DFT results

Compound; Space group; System; Theory; Remark; Result
Ag2HgSnS4; I-42m; -; r2SCAN+rVV10; -; cell volume per atom 24.3 Å³/atom
SnZnLu; P6₃/mmc, no. 194; -; DFT (r2SCAN); -; "phonon-limited resistivity at room temperature along the most conductive direction (r2SCAN) 19.07 μΩ cm; r2SCAN electrical resistivity anisotropy ratio (max/min) 2.36; ρ_ph(77 K) from Ziman's formula with r2SCAN 4.45 μΩ cm; phonon-limited (1/ρ)(dρ/dT) at room temperature from r2SCAN 0.350 % per K; Drude momentum relaxation time at room temperature calculated with r²SCAN 30.4 fs; plasma energy ħω_p (r2SCAN) 2.61 eV"
ZnLuKTe₃(011); Cmcm, no. 63; -; r2SCAN+rVV10; -; specific surface energy 0.43 J/m2
ScGeSe₃; Cmc2₁, no. 36; -; HSE06+D3; -; maximum phonon frequency ω_max at Γ (HSE06, no NAC) 301 cm^-1
InGeBi; Pnma, no. 62; -; r2SCAN+rVV10; -; cell volume per atom 26.4 Å³/atom
LaGaSn; Cmcm; -; r2SCAN+rVV10; -; formation energy -0.55 eV per atom
GaHg₂CuS₄; I4̄, no. 82; -; DFT (r2SCAN); -; maximum directional lattice thermal conductivity at room temperature from the Boltzmann transport equation with r2SCAN 0.90 W m⁻¹ K⁻¹
Ca₄TeS₃; R3m, no. 160; -; DD-r2SCANH with spin-orbit coupling; -; smallest vertical gap relative to the band gap E_g, both from DD-r2SCANH 0.00 eV
zinc-blende SnGe; -; -; r2SCAN+rVV10; -; "density 5.59 g/cm³; energy relative to the most stable decomposition products 29 meV atom⁻¹; atomization energy per atom 3.73 eV per atom; DOS at E_F 0.00 per eV per atom"
RhZrScSi₂; C2/m, no. 12; -; r2SCAN, for the best-conducting or the mean polarisation; above a zero of ε1 at 1.09 eV that is too damped to count; lowest plasmon resonance energy (max-conductivity or avg. polarization) 17.80 eV
PdGe₂; Pnnm, no. 58; -; DFT (r2SCAN); -; "London magnetic penetration depth of the defect-free crystal (r2SCAN plus any SOC correction) 45 nm; ξ_0 (clean limit, r2SCAN + any SOC correction) 1019 nm; λ × mean-squared phonon energy from r2SCAN (SOC correction included, if any) 133 meV²; electron-phonon-coupling-weighted log-average phonon energy 14.1 meV"
AlInZnS₄; I4̄, no. 82; temperature: 300, mass of: Zn, mass: 107.9; Boltzmann equation in r2SCAN+rVV10, with Zn's mass set to 107.9; -; "directionally averaged κ_L at room temperature from the r2SCAN phonon BTE with one element's mass altered 9.78 W m⁻¹ K⁻¹; r2SCAN Boltzmann-transport lattice thermal conductivity κ_l along the best-conducting direction at room temperature after mass substitution on one element 10.70 W m⁻¹ K⁻¹; minimum over directions of the lattice thermal conductivity κ_l at room temperature from r2SCAN Boltzmann transport with mass substitution on one element 9.33 W m⁻¹ K⁻¹; ratio of maximum to minimum directional lattice thermal conductivity at room temperature from the Boltzmann transport equation with r2SCAN and an altered atomic mass for one element 1.15; r2SCAN BTE isotope-pure κ_ph at room temperature, averaged over directions, with one element assigned a different mass 10.11 W m⁻¹ K⁻¹; r²SCAN BTE mode-averaged phonon linewidth normalized by frequency at room temperature with mass substitution on one element 1.25 %"
LaSc3Te6; P21/m; -; hybrid DFT (HSE06); -; calculated band gap 0.49 eV
AlZn₃Nb₂; P6₃/mmc, no. 194; -; DFT (r2SCAN); -; "density 7.58 g/cm³; energy relative to the most stable decomposition products -8 meV atom⁻¹; atomization energy per atom 3.80 eV per atom; DOS at E_F 0.40 per eV per atom"
Cr₈Mn₃MgO₁₆; P4̄m2, no. 115; -; Boltzmann equation in r2SCAN+U; -; "wave-like tunneling fraction of the lattice thermal conductivity at room temperature from the Boltzmann transport equation with r2SCAN+U 1.00 %; mean phonon Γ/ω at room temperature (r2SCAN+U BTE) 0.50 %"
TiTe₅; Cmcm, no. 63; -; r2SCAN+D4; -; "photon-energy span of the hyperbolic band 0.00 eV; chroma 1; CIE 1976 lightness (L*) 72; CIE a* -1; CIELAB b* 1; solar absorptance α_s (flat surface) 51 %"
Ba3GaN3; P63/m; -; DFT (r2SCAN); -; "density 5.43 g/cm³; energy relative to the most stable decomposition products -10 meV atom⁻¹; atomization energy per atom 4.03 eV per atom"
Zn2HfO4; C2/m; -; r2SCAN0; without LO-TO splitting; maximum zone-center phonon frequency (no LO-TO splitting) 762 cm^-1
ThCr2Si2; I4/mmm; -; DFT (r2SCAN); -; B_0 116 GPa
La₂SeF₄; R3̄m, no. 166; -; DFT (r2SCAN); -; formation energy -4.03 eV per atom
GaZr; I4₁/amd, no. 141; -; anisotropic Eliashberg theory in r2SCAN; -; anisotropic Eliashberg T_c (r2SCAN, with any spin-orbit correction) 0.0 K
YMn2B6; Immm; -; DFT (r2SCAN); -; cell volume per atom 9.1 Å³/atom
BaGe₂; Pnma, no. 62; temperature: 600, bands: hse06, carriers: holes, doping: 19; strained cells' stresses (r2SCAN+rVV10); -; longitudinal elastic stiffness given to AMSET 63 GPa
NiCaSi₃; I4mm, no. 107; -; DFT (r2SCAN); -; "shear modulus μ 59 GPa; Young's modulus E 149 GPa"
CoMg₂Sc₂; I4/mmm, no. 139; -; r2SCAN+rVV10; -; "maximum magnetic moment on an individual atom 1.48 μB; μ_0M 0.00 T; unsigned degree of spin polarisation at E_F 0.00 %; energy of the lowest non-ferromagnetic order relative to the ferromagnetic state -7 meV per magnetic atom"
GeO₂; Fdd2, no. 43; -; HSE06, with r2SCAN's spin-orbit correction; -; calculated photodiode band gap 5.46 eV
SnRu; P2₁3, no. 198; -; DFT (r2SCAN); -; cell volume per atom 17.1 Å³/atom
SnMg₂SiP₄; I4̄, no. 82; -; hybrid DFT (HSE06); -; magnetic moment 0.00 μB/atom
La2S3; Pnma; (101) surface; DFT (r2SCAN); -; specific surface energy 0.66 J/m2
CaRbBrCl₂; P4mm, no. 99; -; r2SCAN+rVV10; -; cell volume per atom 32.3 Å³/atom
Y3InS6; Pnnm; -; DFT (r2SCAN); -; "average sound velocity v_m 3.38 km/s; highest acoustic velocity v_max over all propagation directions 5.94 km/s; minimum acoustic velocity v_min over all propagation directions 2.74 km/s; polycrystalline specific acoustic impedance ρv_L 24.9 MRayl; κ_min (Cahill, 300 K) 0.76 W m⁻¹ K⁻¹"
HfTiO4; P2/c; -; r2SCAN+U; -; cell volume per atom 11.1 Å³/atom